{"compound": "amorphous Ga-Zn oxide (Ga:Zn = 1:5)", "system": "O atom (neighbours Zn at 1.92 Å (which has 4 O), Zn at 1.95 Å (4 O), Zn at 2.05 Å (3 O), Zn at 2.05 Å (4 O); 3.59 Å from the defect) at an O vacancy holding one H (charge -1; as H on metal; the missing O was bonded to 4 Zn; nearest metals Zn at 1.9 Å, Zn at 2.0 Å, Zn at 2.1 Å, Zn at 2.2 Å and Zn at 3.4 Å)", "method": "r²SCAN", "remark": "such values missed their lab check; a learned potential made the glass; it may ionize in a larger cell; metals trap two of the electrons, and in HSE06 such forms are almost never as stable as charge +1", "¹⁷O C_Q [MHz]": -2.71, "electric-field-gradient (EFG) asymmetry η": 0.56}
{"compound": "the reaction SiH3CH3* → SiH2CH3* + H* on Si-terminated Mo3Si(110) precovered with 7.4 Br per nm²", "system": "1.35 nm² cell", "method": "r²SCAN+rVV10//rev-vdW-DF2", "remark": "the same calculation in rev-vdW-DF2 missed its lab check on clean surfaces' barriers; the layer rearranges into a higher form than its reference, and a lower one may exist", "activation barrier relative to the adsorbed reactant [eV]": 0.92, "activation energy of the reverse reaction from the separately adsorbed products [eV]": 0.74, "apparent activation energy relative to the gas-phase reactant [eV]": 0.68}
{"compound": "O3 on a 2×2 InP(100) surface terminated in P dimers, one H per dimer", "system": "not dissociated, surface concentration 0.72E14 cm-2", "method": "ωB97M-V//r²SCAN+rVV10", "remark": "not checked against measurements; at best metastable, as a reacted form is lower in r2SCAN+rVV10; a bond of the surface opens", "energy of adsorption, negative when adsorption is favorable [eV]": -3.02}
{"compound": "HfS2 (P-3m1) with Br on 2.08% of the S sites (6.2×10²⁰ cm⁻³)", "system": "bulk layered crystal, periodic array of neutral dopants, at the undoped r2SCAN+rVV10 lattice, no spin-orbit coupling", "method": "LAK on r²SCAN+rVV10 geometries", "remark": "not checked against measurements", "electron–dopant scattering potential (rms matrix element × cell volume) for states 1.00 Å⁻¹ apart and 0.00 eV from the band edge [eV Å³]": 30}
{"compound": "Ni(tmeda)Cl2 → Si3H8 thermal ALD cycle for NiSi on Ni/Si-terminated NiSi(010) (axes b < a < c)", "system": "doses: 10 Pa for 2 s then 100 Pa for 10 s, with 5 s purges, tmeda: tetramethylethylenediamine", "method": "a mean-field microkinetic model on r²SCAN+rVV10//rev-vdW-DF2 (worse than guessing on published processes)", "remark": "this model missed its lab check; growth from the precursor alone may be false; the model has no sink for the precursor's carbon, so any that stays limits growth; some by-products' volatility is assumed; the precursor may be bound too weakly, as this method favours another spin; saturation is unsure, as dense layers rebuild the surface; the window has gaps", "T_low of the atomic layer deposition window, scanned from 50 to 400 °C [°C]": 50}
{"compound": "Pd2Lu7Te2", "space_group": "Imm2", "system": "geometry optimized at the r²SCAN level, axis convention a < c < b", "method": "HSE06", "Fermi velocity averaged over the Fermi surface [×10⁵ m/s]": 3.28}
{"compound": "monoclinic HfO2(001) sandwiched between Ti3AlC(001) electrodes", "system": "Al atom (bonded to 8 Ti at 2.65 to 2.81 Å and 1 Y at 3.41 Å; bonded to the added Y; 0.3 Å into the electrode from the electrode's outer plane) at Y on Hf's site (2.9 Å into the monoclinic HfO2(001) from the electrode's outer plane) in a stack", "method": "r²SCAN ΔSCF", "remark": "atoms' shifts narrowly missed their lab check; one small model of the interface; the stack's own moments are left out; the frozen core made Al's shifts 12% off in test molecules", "Al 2p BE shift vs. the mean BE inside the defect-free electrode [eV]": -0.59}
{"compound": "amorphous InGaZnO4 of low density (4.75 g/cm³)", "system": "O atom (bonded to 3 In; 2.54 Å from the defect) at an O vacancy (charge 0; the missing O was bonded to 2 In and 1 Ga; nearest metals Ga at 1.4 Å, In at 2.0 Å, In at 2.0 Å, Ga at 3.1 Å and Zn at 3.1 Å)", "method": "r²SCAN", "remark": "not checked against measurements; a learned potential made the glass; with the core hole its sign may differ", "O 1s BE shift (initial state only) vs. mean O BE of the defect-free film [eV]": -0.11, "O 1s binding energy shift in the initial-state approximation, relative to the same atom without the defect [eV]": 0.10}
{"compound": "Cu2O", "space_group": "Pn-3m", "system": "interstitial H, charge +1, Cs symmetry, local vibrational mode: the 5th highest of 6 found about its light atoms, mostly of atoms other than the defect's H, in a phonon gap", "method": "r²SCAN", "remark": "its lab check passed, but had no case like this; the structure may be metastable in r2SCAN", "harmonic vibrational frequency [cm-1]": 474, "harmonic LVM frequency ω after D-for-H substitution at the defect [cm-1]": 457, "harmonic LVM frequency with one ¹⁶O located 0.98 Å from the defect H replaced by ¹⁸O [cm-1]": 456}
{"compound": "H diffusion into the Al/Ru-terminated RuAl(110) surface", "system": "1.3 H atoms per nm², from the lowest-energy adsorption site to the lowest-energy subsurface site at depth ≤ 2.15 Å, without tunneling", "method": "r²SCAN+rVV10 + harmonic transition-state theory on rescaled rev-vdW-DF2 geometries and vibrations", "remark": "not checked against measurements; the slab may have a lower magnetic state", "log₁₀ rate constant (s⁻¹) at 200 °C": 0.8, "log₁₀ rate constant (s⁻¹) at 300 °C": 2.9, "log₁₀ rate constant (s⁻¹) at 400 °C": 4.5}
{"compound": "N in place of O at the 180° domain wall on (010) in polar orthorhombic (Pca21) HfO2", "system": "with the tetragonal pattern reversed and the polar layers in register, which is locally Pbca, at -2% biaxial strain across the polar axis, charge -1, defect at (0.25, 0.75, 0.25) of the non-polar parent's cell, 3-fold O site, one defect per 52 Å² of wall", "method": "r²SCAN+rVV10", "remark": "not checked against measurements; uncorrected for its images' field, which can attract the wall", "defect–domain-wall binding energy (positive = attractive) [eV]": 0.034, "abs(ΔE) between the two domains [eV]": 0.000}
{"compound": "AlGa3P4", "space_group": "P-43m", "system": "interstitial As, ordered alloy", "method": "DD-RSH-CAM", "minimum As–Ga interatomic distance in charge state -1 [Å]": 2.31}
{"compound": "structurally amorphous Ni30Al45N25", "system": "liquid-quenched", "method": "r²SCAN on PBEsol geometries", "remark": "its elements have begun to separate, so it may depend on the cell's size; not fully relaxed; a learned potential made the glass", "rough fraction of the site-projected N(E_F) on Ni sites [%]": 86, "rough fraction of the site-projected N(E_F) on Al sites [%]": 7, "rough fraction of the site-projected N(E_F) on N sites [%]": 7}
{"compound": "near-interface V_O–H defect in an a-SiO2/ML MoS2 stack", "system": "1.8 Å from interface 1 on the amorphous SiO2 side", "method": "r²SCAN+rVV10", "remark": "one site in one model; not checked against measurements", "passivation energy relative to a free H atom (positive for binding), mid-gap Fermi level of monolayer MoS2 [eV]": 2.71}
{"compound": "the reaction Ir(hfac)(CO)2* → Ir(hfac)(CO)* + CO* on Ir(111) precovered with 15.5 Zn per nm²", "system": "1.61 nm² cell, hfac: hexafluoroacetylacetonate", "method": "r²SCAN+rVV10//rev-vdW-DF2", "remark": "the same calculation in rev-vdW-DF2 missed its lab check on clean surfaces' barriers", "activation barrier relative to the adsorbed reactant [eV]": 1.26, "apparent activation energy relative to the gas-phase reactant [eV]": -0.44}
{"compound": "bare Ag(100) following oxygen adsorption, 6.0 × 10¹⁴ cm⁻² O added", "system": "1.33 nm² surface cell", "method": "RPBE//r²SCAN+rVV10", "remark": "r2SCAN+rVV10 missed its lab check on level shifts", "φ [eV]": 4.80, "Φ(modified) − Φ(unmodified) [eV]": 0.75}
{"compound": "amorphous ternary oxide containing indium and gallium in a mole ratio of 1 to 2", "system": "O atom (bonded to 2 In and 1 Ga; 3.08 Å from the defect) at an O vacancy with one H 3.6 Å away (charge -1; as H on metal; the missing O was bonded to 1 In and 2 Ga; the metals nearest to the vacant site are In at 1.5 Å, Ga at 1.7 Å, In at 2.5 Å, Ga at 3.0 Å and Ga at 3.3 Å)", "method": "HSE06 on r²SCAN geometries", "remark": "such values missed their lab check; a learned potential made the glass; metals trap two of the electrons, and in HSE06 such forms are almost never as stable as charge +1", "¹⁷O C_Q [MHz]": 5.96}
{"compound": "(101) surface of α-cristobalite SiO2 with 4.9 Q³ silanols/nm²", "system": "band of the bend of OH bonded to Si (mixed with the umbrella of CH3 bonded to Si; the higher in wavenumber of 2 such; one mode per cell) at the reacting site after the step O-H* + SiMe2(NMe2)2 → O-SiMe2(NMe2)* + HNMe2, cell area 1.6 nm²", "method": "r²SCAN+rVV10", "remark": "such values missed their lab check in r2SCAN+rVV10; the product may have lower forms", "harmonic frequency [cm-1]": 1279}
{"compound": "bare Mo(110)", "system": "band of the antisymmetric deformation of CH3 bonded to N (2 modes per cell) at the reacting site after the step NMe2* → MeN=CH2* + H* (earlier: NMe2 is adsorbed alone), 1.1 nm² cell", "method": "rev-vdW-DF2", "remark": "not checked against measurements; the product may have lower forms", "out-of-plane IR intensity per cell [km/mol]": 1.1}
{"compound": "HfO2 (amorphous, 6.7 surface OH per nm²)", "system": "C atom (in a molecule with no bond to the surface; bonded to 2 C; one of 2 alike) of intact adsorbed 3-hexyne, areal coverage of 0.84 per square nanometer", "method": "r²SCAN on r²SCAN+rVV10 geometries", "remark": "one small patch, and a learned potential made the glass", "ground-state QTAIM charge of C [e]": -0.19, "Bader charge on core-ionised C, counting the hole's positive charge [e]": -1.32, "adsorbate Bader electron gain in the core-hole state (overstates charge transfer)": 0.13}
{"compound": "ScF3(100) at its fivefold site", "system": "reaction Sc* + 3 F* + 3 Hacnac(g) → Sc vacancy + Sc(acnac)3(g) + 3 HF(g) (acnac = 4-iminopent-2-en-2-olate) at a top Sc atom (originally bonded to 5 F), 1.62 nm² cell", "method": "HSE06-D3(BJ)//r²SCAN+rVV10", "remark": "r2SCAN+rVV10 missed its lab check on which materials etch; includes a rearrangement of the surface; the vacancy's form may be peculiar to r2SCAN+rVV10", "net reaction energy per atom removed [eV]": 5.40}
{"compound": "saddle point for the gas-phase In(CH3)3 + BBr3 → In(CH3)2Br + BBr2CH3 ligand-exchange reaction", "system": "along the singlet reaction coordinate", "method": "ωB97X-D3(BJ)", "bond-forming B···C distance [Å]": 2.51, "MBO of the forming B–C bond": 0.27}
{"compound": "PdSi", "space_group": "Pnma", "system": "free-standing 1.68 nm thick (100) film, 24 atomic layers, both faces Si-terminated and cut 0.97 Å above the next Pd layer", "method": "PBEsol on rescaled r²SCAN geometries", "remark": "this method missed its lab check on elements' work functions", "electron work function [eV]": 4.99}
{"compound": "IrO2", "space_group": "P42/mnm", "system": "rutile-type structure, in tension along [110], other stresses relaxed", "method": "RPBE", "remark": "the same calculation in r2SCAN missed its lab check; in r2SCAN an instability sets in before the peak", "tensile σ_ideal (first true-stress peak) [GPa]": 28.3}
{"compound": "SrTiO3 in the cubic Pm-3m structure with 6.25% of the Ti atoms replaced by Sn (1.0×10²¹ cm⁻³)", "system": "neutral dopants on a regular lattice, r2SCAN cell of the dopant-free crystal, SOC off", "method": "HSE06 on r²SCAN geometries", "remark": "not checked against measurements; forms that distort the whole host were lower", "electron–dopant scattering potential (rms matrix element × cell volume) for states 0.80 Å⁻¹ apart and 0.09 eV from the band edge [eV Å³]": 130}
{"compound": "polar orthorhombic (Pca21) Hf0.5Zr0.5O2 with Ba on 6.25% of the cation sites and compensating vacancies on 3.12% of the O sites", "system": "+2% biaxially strained (001) film, disorder represented by a single Hf15Zr15Ba2O62 SQS, concerted polarization flip via Pbcm as the oxygens pass between cations from one side of their plane to the other", "method": "r²SCAN+rVV10", "remark": "not checked against measurements", "polarization switching barrier [meV per formula unit]": 132.9, "relative energy of the reversed state (initial state = 0, dopants not redistributed) [meV per formula unit]": 0.7, "half the switched polarization along c [μC cm⁻²]": 64.2}
{"compound": "A-lanthanum sesquioxide", "system": "Sn substituting for La, spin magnetic moments of 0 and 1 μB in charge states +1 and 0, respectively, metastable in charge state +1", "method": "HISS", "remark": "one charge is never the lowest (negative U); the host also self-traps holes; such values missed their lab check", "photoluminescence linewidth at 0 K for recombination of a valence-band hole with the defect in charge state 0 [eV]": 0.50}
{"compound": "HfZrO4 (hafnium zirconate)", "space_group": "Pc", "system": "complex of the O vacancy and interstitial H, O site, CN = 2 Hf + 1 Zr, ⟨d⟩ = 2.11 Å, M = 1 μB (q = +2) and 0 μB (q = +1), metastable geometry for q = +1", "method": "r²SCAN", "remark": "one charge is never the lowest (negative U); the pair isn't bound at some charges; the host also self-traps holes; such energies were too low in their lab check", "vertical emission energy for radiative capture of a hole by the defect in charge state +1 [eV]": 2.45, "vertical excitation energy from the VBM to the defect level, initial charge state +2 [eV]": 4.09}
{"compound": "(111)-oriented TiN with one NH on every N site of the next growth layer", "system": "surface N atom (bonded to H and 3 Ti, and to Ti of the adsorbate; 0.1 Å above the adsorbate-free surface's top heavy atom; one of 2 alike) beside the adsorbed product of the step N-TiCl3* + H → N-TiCl2* + HCl (earlier: TiCl4 binds at N-H and loses Cl as HCl), areal coverage of 1.08 per square nanometer", "method": "PBEsol ΔSCF on r²SCAN+rVV10 geometries", "remark": "its lab check passed, but had no case like this; an idealized termination; the product may have lower forms", "N 1s core-level binding energy relative to E_F (calibrated against one experimental peak) [eV]": 397.27, "ΔE_B(N 1s) relative to the substrate line [eV]": -0.16}
{"compound": "antipolar Pbca phase of Hf0.5Zr0.5O2", "system": "film constrained in plane to the (011) net of the polar phase, biaxially strained by +1%, own lowest-energy orientation, alloy modeled by one Hf16Zr16O64 SQS", "method": "r²SCAN", "remark": "not checked against measurements", "pseudocubic short-axis length [Å]": 5.025, "b_pc (a_pc ≤ b_pc ≤ c_pc) [Å]": 5.089, "maximum pseudocubic lattice parameter [Å]": 5.319}
{"compound": "Cu", "space_group": "Fm-3m", "system": "Al-W pair (Al on Cu's site and W on Cu's site), 108-site supercell, 4.42 Å apart, on lattice sites 4.37 Å apart, sharing 2 host neighbours", "method": "r²SCAN", "shortest W-Cu interatomic distance [Å]": 2.56, "distance of the tungsten atom from its nominal lattice position [Å]": 0.02}
{"compound": "HfO2/Si(001) interface", "system": "Si atom (bonded to 1 F at 1.61 Å and 3 Si at 2.34 to 2.40 Å; bonded to the added F; 0.7 Å into the Si from the interface) at a Si dangling bond (backed by three Si) with added F (charge 0; 0.1 Å into the amorphous HfO2 from the interface) in a stack", "method": "PBEsol ΔSCF on HSE06 geometries", "remark": "atoms' shifts narrowly missed their lab check; one small model of the interface; the frozen core made Si's shifts 12% too large in test molecules", "Si 2p chemical shift relative to the same atom in the absence of the defect [eV]": 1.00, "contribution of initial-state effects to the silicon 2p XPS shift compared with the same atom without the defect [eV]": 0.89, "final-state term of ΔE_B(Si 2p) relative to the same atom in the defect-free model [eV]": 0.11}